## Li4Ba3SrF12 (space group Im-3m)
r2SCAN results
static dielectric constant: 16

## sillimanite (Al2SiO5) (space group Pnma)
HSE06 results
static dielectric constant: 7
measured: static permittivity 11 (sillimanite, at 1 MHz)

## Na$_2$TiO$_3$ (space group #44)
HSE06 results
static dielectric constant: 12

## ZnThN$_2$ (space group #36)
r2SCAN+rVV10 results
static dielectric constant: 18

## BaPtS$_2$ (space group #127)
r2SCAN+rVV10 results
static dielectric constant: 15

## BaCa$_2$GeF$_2$ (space group #164)
r2SCAN results
static dielectric constant: 15

## SbBr2F (space group Cm)
r2SCAN+rVV10 results
static dielectric constant: 9

## KMgBr$_3$ (space group #63)
r2SCAN+rVV10 results
static dielectric constant: 7